First-principles data

formula & case & method & remark & result \\
\hline
alpha-Al$_2$O$_3$ & germanium on the aluminum site neighboring zinc on the aluminum site, charge -1, spin 1/2, about C3 symmetry, nucleus: O with 4 Al at 1.83 to 2.00 Å, 4.24 Å from the atom with the most spin, mean of 3 alike & hybrid DFT (HSE06) & this charge is never the stable one & ¹⁷O Fermi contact term -6.23 MHz; ¹⁷O anisotropic HFCC A$_{aniso}$ (A∥ = A$_{iso}$ + 2A_aniso) -0.78 MHz; ¹⁷O quadrupole coupling constant 2.19 MHz; electric field gradient asymmetry parameter 0.80; site spin magnetisation (Voronoi-cell integration) 0.005 electrons; spin-up minus spin-down s occupation in the atom's PAW sphere 0.001 electrons \\
monoclinic HfO$_2$ & silver on the hafnium site, charge -2, spin 1/2, about C1 symmetry, nucleus: O with 4 Hf at 2.10 to 2.27 Å, 4.47 Å from the atom with the most spin & PBEsol on HSE06 geometries & - & ¹⁷O Fermi contact term -5.27 MHz; ¹⁷O anisotropic HFCC A$_{aniso}$ (A∥ = A$_{iso}$ + 2A_aniso) -2.99 MHz; ¹⁷O quadrupole coupling constant -0.64 MHz; site spin magnetisation (Voronoi-cell integration) 0.019 electrons \\